IrRhAl<sub>2</sub> intermetallic (space group Fm-3m, #225), (110) surface, film 8.4 angstroms in thickness by HSE06 (remark: doubtful: it includes the strain energy of another functional's geometry) → surface formation energy 2.16 J/m2
YRh<sub>2</sub>Pt intermetallic (space group C2/m, #12) by r2SCAN → DOS within ~0.4 eV of E<sub>F</sub> 0.636 states/eV per atom
tantalum niobium nitride (Ta<sub>2</sub>NbN<sub>3</sub>) (space group P6<sub>3</sub>/mmc, #194), neutral oxygen interstitial, supercell of 48 atoms by HSE06 → DOS within ~0.4 eV of E<sub>F</sub> 0.205 states/eV per atom
barium calcium magnesium selenide (BaCa<sub>2</sub>MgSe<sub>4</sub>) (space group Cmcm, #63), tellurium replacing selenium (next to 4 Ca), substituted fraction x = 1/16 by r2SCAN → substitutional energy 0.67 eV